Simulation summary

MS2 run on Ta4V6GaSi (space group P-3m1) (remark: doubtful: it includes the strain energy of another functional's geometry) finished: formation enthalpy = -0.3 eV atom⁻¹
DFT (r2SCAN) run on triclinic Zr6RuO (space group P-1, no. 2) finished: formation enthalpy = -0.9 eV atom⁻¹